DFT results

Within r2SCAN + Boltzmann transport, hcp Ru(10-13) with a flat, clean surface (cut with its top layer 0.20 Å above the next, primitive surface cell) (remark: this method missed its lab check) is found to have a non-specularity 1 − p of electron scattering (0 if specular) of 0.611, a dρ/d(1/t) per surface in the thick-film limit, averaged over transport directions of 5.86 μΩ cm nm, a thickness-normalized surface resistivity contribution, Δρ·t per surface, thick film, [1-210] current direction of 3.18 μΩ cm nm, a thickness-normalized surface resistivity contribution, Δρ·t per surface, thick film, [30-3-2] current direction of 8.52 μΩ cm nm, a pre-relaxation diffuseness 1 - p of electron scattering (0 if perfectly specular) of 0.636 and a (ρ − ρ<sub>bulk</sub>)·d per surface of a thick film in the fully diffuse limit of 9.58 μΩ cm nm. Zn substituting for Mg (Zn<sub>Mg</sub>) in magnesia [#225] (uncharged) was studied in GGA-PBEsol, where its diagonal element of the isotropic on-site force-constant matrix of Zn equals 9.2 eV/Å². Within optB88-vdW//r2SCAN+rVV10, the reaction C3H9Si* + H2 → C3H10Si + H* at a full inhibitor layer of (diethylamino)trimethylsilane (bound by SiMe3(NEt2) + H* → SiC3H9* + C4H11N; 0.7 per nm²) on methylated amorphous SiO2 (a model of SiOCH), with 2.8 Si-CH3 and 1.4 OH per nm² (1.45 nm² cell) (remark: r2SCAN+rVV10 missed its lab check on layers' densities and losses; one patch of a glass that a learned potential made; the slab may have a lower form) is found to have an activation barrier from the adsorbed state of 2.64 eV, a transition-state energy referenced to the reactants at infinite separation of 2.52 eV, a reaction energy to the adsorbed products, relative to the separated reactants of 0.87 eV, a net reaction energy with reactants and products at infinite separation of 1.49 eV and a product desorption energy of 0.62 eV. Within r2SCAN on r2SCAN+rVV10 geometries, a C atom (in C6H17N3Si; bonded to 2 H and N, and to 3 W of the surface) of reacted SiH(NMe2)3 (split into C6H18N3Si (on W) and H (on W)) on pristine W(110) (θ = 0.88 nm⁻²) (remark: other products may be lower) is found to have a Bader atomic charge q(C) in the electronic ground state of -0.13 e, a Bader charge of C with the core hole (hole charge included) of -0.89 e and an extra electrons in the adsorbate's Bader volumes with the core hole relative to the ground state (overestimate of charge transfer) of 0.71.